Computed values

With PET-OMAD-S (machine-learned potential), we obtain for Y₆InAlN₈ (C2/m, #12) (uniaxial [100] strain of -0.75%) an energy relative to the unstrained cell of 0.650 meV/atom and a uniaxial stress, positive in tension of -2.091 GPa.